{"compound": "α-cristobalite SiO2(101) with NH2 at an areal density of 4.9 × 10¹⁴ cm⁻²", "system": "reaction N-H* + SiH(NMe2)3 → N-SiH(NMe2)2* + HNMe2 (first ligand exchange), 1.63 nm² cell", "method": "r2SCAN+rVV10", "remark": "this method missed its lab check on barriers; the surface is metastable, as it has a lower form", "E_act (adsorbed reactants → TS) [eV]": 1.51, "ΔE_TS (vs. separated reactants) [eV]": 0.65, "back-reaction barrier from the surface-bound products [eV]": 1.52, "overall barrier E_b (biggest climb from any state to a downstream state, up to and including desorption) [eV]": 1.51}